DFT results

| Compound | Symmetry | System | Method | Remark | Result |
|---|---|---|---|---|---|
| pristine p(2×2)-reconstructed Si(100) with buckled dimers | - | C atom (bonded to H and 2 C; one of 3 alike) of intact adsorbed pyridine, 0.85 nm⁻² coverage | r²SCAN+rVV10 | - | bond length C-H 1.08 Å; shortest bond length C-C 1.38 Å; longest bond length C-C 1.39 Å; height above the adsorbate-free surface's top heavy atom 3.4 Å |
| clean Si-Co-Si trilayer-terminated CoSi₂(111) | - | C atom (bonded to 2 H, N and C; one of 4 alike) of intact adsorbed Zr(NEtMe)4, 0.91 nm⁻² coverage | r²SCAN+rVV10 | - | bond length C-H 1.09 Å; bond length C-N 1.50 Å; bond length C-C 1.52 Å; height above the adsorbate-free surface's top heavy atom 2.5 Å |
| 0.5 ML O(3-fold hollow)/Mo(110)-(2×1) | - | C atom (in CH3O; bonded to 3 H and O) of the adsorbed product of the step MeOH → OMe* + H* (MeOH dissociates at a bond to H), 0.89 nm⁻² coverage | r²SCAN+rVV10 | the product may have lower forms | bond length C-H 1.09 Å; bond length C-O 1.44 Å; height above the adsorbate-free surface's top heavy atom 1.7 Å |
| (1̄11)-oriented monoclinic HfO₂ after surface hydroxylation (2.3 × 10¹⁴ terminal and 2.3 × 10¹⁴ bridging OH groups/cm²) | - | C atom (bonded to 3 H and C; one of 2 alike) of intact adsorbed acetylacetone (enol), 0.76 nm⁻² coverage | r²SCAN+rVV10 | at best metastable, as a reacted form is lower; a bond of the surface opens | bond length C-H 1.09 Å; bond length C-C 1.52 Å; height above the adsorbate-free surface's top heavy atom 1.8 Å |
| amorphous SiO₂ surface with OH at an areal density of 4.1 nm⁻² | - | C atom (in C3H10N, which has no bond to the surface; bonded to 2 H, N and C) of reacted HNEtMe (turned into C3H10N (with H from the slab, with no bond to the surface)), 0.69 nm⁻² coverage | r²SCAN+rVV10 | one small patch, and a learned potential made the glass; the surface is metastable, as it has a lower form; other products may be lower | bond length C-H 1.09 Å; bond length C-N 1.49 Å; bond length C-C 1.52 Å; height above the adsorbate-free surface's top heavy atom -0.3 Å |
| O-covered Ir(111) (0.25 ML, fcc sites, 2×2) | - | C atom (in C6H14NSi; bonded to H, N and 2 C; one of 2 alike) of reacted SiH3(NiPr2) (split into C6H14NSi (on Ir and O), 2 × H (on Ir) and OH (with O from the slab, with no bond to the surface)), 0.98 nm⁻² coverage | r²SCAN+rVV10 | other products may be lower | bond length C-H 1.10 Å; bond length C-N 1.48 Å; bond length C-C 1.53 Å; height above the adsorbate-free surface's top heavy atom 2.1 Å |
| Ru(0001) surface with a 1/4 ML p(2×2) oxygen adlayer in hcp hollow sites | - | C atom (bonded to 3 H and O) of intact adsorbed MeOH, 0.99 nm⁻² coverage | r²SCAN+rVV10 | - | bond length C-H 1.09 Å; bond length C-O 1.44 Å; height above the adsorbate-free surface's top heavy atom 2.0 Å |
| hydroxylated α-Al₂O₃(0001) surface with 15.3 bridging OH groups per nm² | - | C atom (in C2H5Zn; bonded to 3 H and C) of the adsorbed product of the step O-H* + ZnEt2 → O-ZnEt* + C2H6, 0.73 nm⁻² coverage | r²SCAN+rVV10 | the product may have lower forms | bond length C-H 1.10 Å; bond length C-C 1.53 Å; height above the adsorbate-free surface's top heavy atom 3.3 Å |
| bare GaAs(110) | - | C atom (bonded to 3 H and C; one of 2 alike) of intact adsorbed acetylacetone (enol), coverage 0.74 per nm² | r²SCAN+rVV10 | - | bond length C-H 1.09 Å; bond length C-C 1.49 Å; height above the adsorbate-free surface's top heavy atom 2.3 Å |
| a-Si₃N₄ surface at coverages of 4.3 nm⁻² for NH₂ and 4.3 nm⁻² for NH | - | C atom (in C4H8O; bonded to 3 H and C) of reacted butanal (inserted into a surface Si-N bond), 0.86 nm⁻² coverage | r²SCAN+rVV10 | one small patch, and a learned potential made the glass; the surface is metastable, as it has a lower form; other products may be lower | bond length C-H 1.09 Å; bond length C-C 1.52 Å; height above the adsorbate-free surface's top heavy atom 3.6 Å |
| bare W(110) surface | - | C atom (bonded to 3 H and C; one of 2 alike) of intact adsorbed iPrOH, 0.88 nm⁻² coverage | r²SCAN+rVV10 | - | bond length C-H 1.09 Å; bond length C-C 1.51 Å; height above the adsorbate-free surface's top heavy atom 4.0 Å |
| InGaZnO₄ (amorphous, bare surface) | - | C atom (in C2H5Zn; bonded to 3 H and C) of reacted ZnEt2 (split into C2H5Zn (on O) and C2H5 (on In)), 0.86 nm⁻² coverage | r²SCAN+rVV10 | one small patch, and a learned potential made the glass; other products may be lower | bond length C-H 1.09 Å; bond length C-C 1.53 Å; height above the adsorbate-free surface's top heavy atom 1.0 Å |
| bare AlN(10-10) | - | C atom (in C5H7O2; bonded to 3 H and C; C-C 1.53 Å) of reacted acetylacetone (enol) (split into C5H7O2 (on Al and N) and H (on N)), coverage 1.08 per nm² | r²SCAN+rVV10 | other products may be lower | bond length C-H 1.09 Å; height above the adsorbate-free surface's top heavy atom 2.3 Å |
| bare, unpassivated (110) RuAl | - | C atom (bonded to H and 2 C, and to Ru of the surface; one of 2 alike) of intact adsorbed CoCp2, 1.00 nm⁻² coverage | r²SCAN+rVV10 | partly dissociated, with a bond stretched by over 18%; at best metastable, as a reacted form is lower | bond length C-H 1.09 Å; shortest bond length C-C 1.46 Å; longest bond length C-C 1.47 Å; bond length C-Ru (to the surface) 2.16 Å; height above the adsorbate-free surface's top heavy atom 2.3 Å |
| pristine (010) facet of Pnma NiSi (smallest lattice constant b) | - | C atom (bonded to 3 H and Al) of intact adsorbed AlMe2Cl, 0.89 nm⁻² coverage | r²SCAN+rVV10 | the thin slab distorts; the surface is metastable, as it has a lower form; at best metastable, as a reacted form is lower | bond length C-H 1.09 Å; bond length C-Al 1.94 Å; height above the adsorbate-free surface's top heavy atom 3.6 Å |
| beta-Ga2O3 | C2/m | C on O's site next to interstitial H, charge -1, at a 3-fold site of O, Cs symmetry | r2SCAN meta-GGA | - | bond length C-H (at the defect) 1.082 Å; net spin moment 0 μB |